Calculated properties

Calculations on a regular Si-Si bond with added H near the interface of nitrided SiO2 on Si(001) (depth in Si = 1.2 Å, relative to interface 1) with TASK (remark: one site in one model; the same calculation in HSE06 missed its lab check) yield an E$_t$ − E$_v$ (+1/-1), Si of 0.61 eV.
With TASK, we obtain for nitrogen vacancy near the Si$_2$N$_2$O/Si(001) interface (d = 0.4 Å into Si from interface 2, 3 bonded Si neighbours) (remark: one site in one model; the same calculation in HSE06 missed its lab check) an E$_t$ − E$_v$ (+1/-1), Si of 0.99 eV.
With HISS, we obtain for an O vacancy with added H near the interface of La-doped HfO2/SiO2 on Si(001) (0.2 Å into the amorphous HfO2 from interface 2, the first interface of SiO2 with HfO2) (remark: one site in one model; the passivant doesn't stay bonded at the defect; includes a wider rearrangement of the stack; its depth differs with its charge; the same calculation in HSE06 missed its lab check) an E$_t$ − E$_v$ (+3/+1), Si of 0.83 eV.
Calculations on nitrogen vacancy near the Si$_4$O$_5$N$_2$/Si(001) interface (z = 4.1 Å into a-Si$_4$O$_5$N$_2$ (z = 0 at interface 1), bonding neighbors: 3 Si) with HISS (remark: one site in one model; a metastable level in HSE06; the defect moves or rebonds away from this site; the same calculation in HSE06 missed its lab check) yield an E$_t$ − E$_v$ (0/-1), Si of 1.07 eV.
With r2SCAN, we obtain for an O vacancy near the interface of HfO2 on Si(001) (1.0 Å into the amorphous HfO2 from interface 2, the lower (001) face of Si against HfO2, at a site bonded to 1 Hf + 1 Si) (remark: one site in one model; one charge is only metastable; a lower structure may be missing; the same calculation in HSE06 missed its lab check) an E$_t$ − E$_v$ (+2/+1), Si of -0.31 eV.
Calculations on a Ge vacancy near the pseudomorphic Si$_{0.75}$Ge$_{0.25}$/Si(001) interface (distance into Si$_{0.75}$Ge$_{0.25}$ from interface 1: 3.4 Å, first coordination shell of 2 Ge and 2 Si) with HSE06 (remark: one site in one model; one charge is only metastable; includes a wider rearrangement of the stack; this method missed its lab check) yield an E$_t$ − E$_v$ (+1/0), Si of -0.03 eV and a depth of the (+1/0) transition level below the Si conduction band edge of 1.16 eV.
Calculations on a Si monovacancy near the interface between Si$_3$N$_4$ and Si(001) (d = 9.3 Å into Si from interface 2, 4 bonded Si neighbours) with HSE06 (remark: one site in one model; a nearby site is lower; a lower state of another sort isn't counted; the defect moves or rebonds away from this site; this method missed its lab check) yield an E$_t$ − E$_v$ (0/-1), Si of 0.70 eV, a depth of the (0/-1) transition level below the Si conduction band edge of 0.43 eV, a (0/-1) charge transition level above the a-Si$_3$N$_4$ VBM of 2.06 eV, an E$_C$ − E$_t$ (0/-1, a-Si$_3$N$_4$) of 2.38 eV, an E$_t$ − E$_v$ (-1/-2), Si of 0.92 eV and a depth of the (-1/-2) transition level below the Si conduction band edge of 0.20 eV.
Calculations on near-interface V_O in a Hf$_{0.5}$Zr$_{0.5}$O$_2$/SiO$_2$/Si(001) heterostructure (1.8 Å into the amorphous Hf0.5Zr0.5O2 from interface 3, the second interface of SiO2 with Hf0.5Zr0.5O2, at a site bonded to 1 Hf + 1 Si) with HISS (remark: one site in one model; one charge is only metastable; not converged with the cell's size; a lower structure may be missing; the same calculation in HSE06 missed its lab check) yield an E$_t$ − E$_v$ (+2/0), Si of -0.37 eV.
With TASK, we obtain for oxygen vacancy near the Al$_2$O$_3$/Si(001) interface (lower Si(001) face, interface 2 with a-Al$_2$O$_3$, site 3.8 Å into the Al$_2$O$_3$, bonded to 3 Al) (remark: one site in one model; includes a wider rearrangement of the stack; not converged with the cell's size; an unsure charge correction; a lower structure may be missing; the same calculation in HSE06 missed its lab check) an E$_t$ − E$_v$ (+2/0), Si of 0.45 eV.
With HSE06, we obtain for a missing silicon atom near the interface of pseudomorphic Si$_{0.5}$Ge$_{0.5}$ on Si(001) (distance into Si$_{0.5}$Ge$_{0.5}$ from interface 1: 3.5 Å, first coordination shell of 2 Ge and 2 Si) (remark: one site in one model; this method missed its lab check) an E$_t$ − E$_v$ (-1/-2), Si of 1.02 eV and a depth of the (-1/-2) transition level below the Si conduction band edge of 0.11 eV.